At the WC level, ZnGeH6 (R-3) shows a density of states N(E) averaged over approximately E_F ± 0.2 eV of 0.125 states/eV per atom.
At the TASK level, Nb7Si (I4/mmm) shows a density of states N(E) averaged over approximately E_F ± 0.2 eV of 1.004 states/eV per atom.
At the N12 level, CrPt₇ (I4/mmm, tetragonal) shows a density of states N(E) averaged over approximately E_F ± 0.2 eV of 1.429 states/eV per atom, a spin polarization near the Fermi level of 33.06 % and a maximum local spin moment of 2.433 μB.
According to r2SCAN+rVV10, HgSnGaF6 (P3) has a density of states N(E) averaged over approximately E_F ± 0.2 eV of 0.313 states/eV per atom.
At the mBEEF level, Zr2O (P-3m1) shows a density of states N(E) averaged over approximately E_F ± 0.2 eV of 0.266 states/eV per atom and an avg. Fermi velocity v_F of 6.190 10⁵ m/s.
At the DFT-HSE06 level, Sc5PdGe4 (P4/mmm) shows a density of states N(E) averaged over approximately E_F ± 0.2 eV of 0.554 states/eV per atom.
According to DFT (LDA), Zr₄CuAl (P4/mmm, tetragonal) has a density of states N(E) averaged over approximately E_F ± 0.2 eV of 0.839 states/eV per atom.
According to OFR2, Nb2WCo4Ag (Pmmm) has a density of states N(E) averaged over approximately E_F ± 0.2 eV of 0.901 states/eV per atom.
According to DFT-r2SCAN, FePdS₂ (P-6m2, hexagonal) (under 8 GPa pressure) has a density of states N(E) averaged over approximately E_F ± 0.2 eV of 0.524 states/eV per atom.
At the M06-SX level, V₅CoSi₂ (P-4m2, tetragonal) shows a density of states N(E) averaged over approximately E_F ± 0.2 eV of 0.374 states/eV per atom.
At the DFT-r2SCAN level, Cu (Fm-3m, cubic) shows a density of states N(E) averaged over approximately E_F ± 0.2 eV of 0.282 states/eV per atom, an avg. Fermi velocity v_F of 11.53 10⁵ m/s, a G_Hill of 57.19 GPa, a polycrystalline Young's modulus (Hill) of 153.6 GPa, an elastic constant C11 of 201.1 GPa and an elastic constant C12 of 143.8 GPa. In the lab, it shows a shear modulus of 46 GPa (99.90% pure), a Young's modulus of 130 GPa (fcc), a C11 of 168.4 GPa (fcc) and a C12 of 122 GPa (cubic, 298 K).
At the vdW-DF-cx level, Rh₃CuAl₄ (Pmmm, orthorhombic) shows a density of states N(E) averaged over approximately E_F ± 0.2 eV of 0.386 states/eV per atom.
At the DFT-r2SCAN level, MnAl (Pm-3m) (+0.75% uniaxial strain along [111]) shows a density of states N(E) averaged over approximately E_F ± 0.2 eV of 0.509 states/eV per atom, an avg. Fermi velocity v_F of 5.670 10⁵ m/s, a spin polarization near the Fermi level of -36.22 % and a maximum local spin moment of 3.193 μB. Experimentally, unstrained MnAl (τ, P4/mmm) has an ordered moment of 1.94 μB (for Mn).
At the MN12-SX level, HgAsSb (P4/nmm) shows a density of states N(E) averaged over approximately E_F ± 0.2 eV of 0.288 states/eV per atom.
At the GAM level, NdAlSi₂ (P-3m1, trigonal) ((0001) plane strained biaxially by +2.4%, remaining dimensions unchanged) shows a density of states N(E) averaged over approximately E_F ± 0.2 eV of 2.260 states/eV per atom, a spin polarization near the Fermi level of 88.08 %, a maximum local spin moment of 3.526 μB, a strain energy per atom of 12.28 meV per atom and a mean biaxial stress (tension positive) of 4.239 GPa.
At the DFT-r2SCAN level, Co₃Ag₂Cu₂ (Cm, monoclinic) (under 5 GPa pressure) shows a density of states N(E) averaged over approximately E_F ± 0.2 eV of 0.529 states/eV per atom, a spin polarization near the Fermi level of -53.05 % and a maximum local spin moment of 2.009 μB.
At the rVV10 level, Ti₂PtSe₆ (C2/m, monoclinic) (under 1.5 GPa pressure) shows a density of states N(E) averaged over approximately E_F ± 0.2 eV of 0.221 states/eV per atom.
According to DFT-r2SCAN, MgCdCu₂O₄ (Cmmm, orthorhombic) has a density of states N(E) averaged over approximately E_F ± 0.2 eV of 0.392 states/eV per atom.
At the DFT-PBEsol level, VNi₅ (Cmmm, orthorhombic) (uniaxial strain ∥ [001]: +3%, transverse dimensions constant) shows a density of states N(E) averaged over approximately E_F ± 0.2 eV of 1.093 states/eV per atom, a strain energy per atom of 9.163 meV per atom and a σ (uniaxial, tension positive) of 8.965 GPa.
According to vdW-DF2, CrB-type MnB ((010) in-plane biaxial strain of -0.8%) has a density of states N(E) averaged over approximately E_F ± 0.2 eV of 0.781 states/eV per atom, an avg. Fermi velocity v_F of 2.320 10⁵ m/s, a spin polarization near the Fermi level of 30.98 % and a maximum local spin moment of 1.515 μB.
According to DFT-r2SCAN, NbMnAs (P-62m, hexagonal) (remark: not the ground state) has a density of states N(E) averaged over approximately E_F ± 0.2 eV of 0.776 states/eV per atom, a spin polarization near the Fermi level of -22.09 % and a maximum local spin moment of 3.467 μB.
At the vdW-DF level, Fe₂Pd₃Ni₃ (Pmmm, orthorhombic) ((001) in-plane biaxial strain of -1%) shows a density of states N(E) averaged over approximately E_F ± 0.2 eV of 0.780 states/eV per atom, a spin polarization near the Fermi level of -62.70 % and a maximum local spin moment of 3.110 μB.
At the DFT (LDA) level, TiSnSSe3 (Cm) (+2% biaxial strain in the (100) plane) shows a density of states N(E) averaged over approximately E_F ± 0.2 eV of 0.366 states/eV per atom.
At the DFT-r2SCAN level, MnRhBi3 (Cmmm) shows a density of states N(E) averaged over approximately E_F ± 0.2 eV of 0.468 states/eV per atom, a spin polarization near the Fermi level of 1.93 % and a maximum local spin moment of 4.253 μB.